Calculated properties

Q: What does r2SCAN+rVV10 on rescaled PBEsol geometries give for the solute Al on the (111) surface of Cu in Fm-3m (unreconstructed, with the B step (close-packed, with a triangular microfacet), on the vicinal (332) surface with terraces 11.7 Å wide, one Al per 7.6 Å of step) (remark: not checked against measurements; sensitive to the k-mesh; the binding is too near zero to tell its sign)?
A: The step binding energy (most stable step site vs. most stable terrace site, positive if the step is favored) is -0.05 eV, the change in step energy per unit length on moving Al from the terrace to the step is 6 meV/Å, the log₁₀(θ_step/θ_terrace) for the most favorable step and terrace sites in the dilute Boltzmann limit at 25 °C is -0.8, the log₁₀(θ_step/θ_terrace) for the most favorable step and terrace sites in the dilute Boltzmann limit at 200 °C is -0.5 and the log₁₀(θ_step/θ_terrace) for the most favorable step and terrace sites in the dilute Boltzmann limit at 400 °C is -0.4.

Q: What does DFT-PBEsol give for atomic chlorine adsorbed on the (111) surface of cubic Ag in Fm3̄m, cubic (unreconstructed vicinal (557), step type: A (close-packed, square microfacet), terrace width: 14.1 Å, coverage: 1 Cl/8.6 Å of step) (remark: not checked against measurements)?
A: The step binding energy (most stable step site vs. most stable terrace site, positive if the step is favored) is 0.16 eV, the change in step energy per unit length on moving Cl from the terrace to the step is -19 meV/Å, the log₁₀(θ_step/θ_terrace) for the most favorable step and terrace sites in the dilute Boltzmann limit at 25 °C is 2.7, the log₁₀(θ_step/θ_terrace) for the most favorable step and terrace sites in the dilute Boltzmann limit at 200 °C is 1.7 and the log₁₀(θ_step/θ_terrace) for the most favorable step and terrace sites in the dilute Boltzmann limit at 400 °C is 1.2.

Q: What does r2SCAN+rVV10 on rescaled PBEsol geometries give for atomic nitrogen adsorbed on the (110) surface of cubic Mo in Im3̄m, cubic (non-reconstructed (5 4 1̄) slab, steps ∥ [11̄1], 11.5 Å terraces, 8.1 Å of step per N atom) (remark: not checked against measurements)?
A: The step binding energy (most stable step site vs. most stable terrace site, positive if the step is favored) is -0.16 eV, the change in step energy per unit length on moving N from the terrace to the step is 19 meV/Å, the log₁₀(θ_step/θ_terrace) for the most favorable step and terrace sites in the dilute Boltzmann limit at 25 °C is -2.6, the log₁₀(θ_step/θ_terrace) for the most favorable step and terrace sites in the dilute Boltzmann limit at 200 °C is -1.7 and the log₁₀(θ_step/θ_terrace) for the most favorable step and terrace sites in the dilute Boltzmann limit at 400 °C is -1.2.

Q: What does r2SCAN+rVV10 on rescaled PBEsol geometries give for molybdenum as a solute on the (0001) face of hexagonal Ru in P6₃/mmc, hexagonal ((011̄9) vicinal surface, no reconstruction, A/B step alternation, avg. terrace width 10.5 Å, B step (close-packed edge, triangular microfacet), 1 Mo per 8.1 Å of step length) (remark: not checked against measurements)?
A: The step binding energy (most stable step site vs. most stable terrace site, positive if the step is favored) is 0.17 eV, the change in step energy per unit length on moving Mo from the terrace to the step is -21 meV/Å, the log₁₀(θ_step/θ_terrace) for the most favorable step and terrace sites in the dilute Boltzmann limit at 25 °C is 2.9, the log₁₀(θ_step/θ_terrace) for the most favorable step and terrace sites in the dilute Boltzmann limit at 200 °C is 1.8 and the log₁₀(θ_step/θ_terrace) for the most favorable step and terrace sites in the dilute Boltzmann limit at 400 °C is 1.3.

Q: What does DFT-PBEsol give for cadmium as a solute on the (111) face of cubic Ni in Fm3̄m, cubic (unreconstructed vicinal (557), step type: A (close-packed, square microfacet), terrace width: 12.0 Å, coverage: 1 Cd/7.3 Å of step) (remark: not checked against measurements)?
A: The step binding energy (most stable step site vs. most stable terrace site, positive if the step is favored) is 0.36 eV, the change in step energy per unit length on moving Cd from the terrace to the step is -49 meV/Å, the log₁₀(θ_step/θ_terrace) for the most favorable step and terrace sites in the dilute Boltzmann limit at 25 °C is 6.1, the log₁₀(θ_step/θ_terrace) for the most favorable step and terrace sites in the dilute Boltzmann limit at 200 °C is 3.8 and the log₁₀(θ_step/θ_terrace) for the most favorable step and terrace sites in the dilute Boltzmann limit at 400 °C is 2.7.

Q: What does r2SCAN+rVV10 on rescaled PBEsol geometries give for atomic sulfur adsorbed on the (111) surface of cubic Pt in Fm3̄m, cubic (unreconstructed stepped (332) surface with 12.8 Å wide terraces separated by close-packed, {111}-microfaceted B steps, one S every 8.3 Å along the step direction) (remark: not checked against measurements)?
A: The step binding energy (most stable step site vs. most stable terrace site, positive if the step is favored) is 0.13 eV, the change in step energy per unit length on moving S from the terrace to the step is -15 meV/Å, the log₁₀(θ_step/θ_terrace) for the most favorable step and terrace sites in the dilute Boltzmann limit at 25 °C is 2.1, the log₁₀(θ_step/θ_terrace) for the most favorable step and terrace sites in the dilute Boltzmann limit at 200 °C is 1.4 and the log₁₀(θ_step/θ_terrace) for the most favorable step and terrace sites in the dilute Boltzmann limit at 400 °C is 1.0.

Q: What does RPBE on rescaled PBEsol geometries give for cadmium as a solute on the (111) face of cubic Pd in Fm3̄m, cubic (unreconstructed stepped (332) surface with 12.7 Å wide terraces separated by close-packed, {111}-microfaceted B steps, one Cd every 8.2 Å along the step direction) (remark: not checked against measurements)?
A: The step binding energy (most stable step site vs. most stable terrace site, positive if the step is favored) is 0.15 eV, the change in step energy per unit length on moving Cd from the terrace to the step is -17 meV/Å, the log₁₀(θ_step/θ_terrace) for the most favorable step and terrace sites in the dilute Boltzmann limit at 25 °C is 2.5, the log₁₀(θ_step/θ_terrace) for the most favorable step and terrace sites in the dilute Boltzmann limit at 200 °C is 1.5 and the log₁₀(θ_step/θ_terrace) for the most favorable step and terrace sites in the dilute Boltzmann limit at 400 °C is 1.1.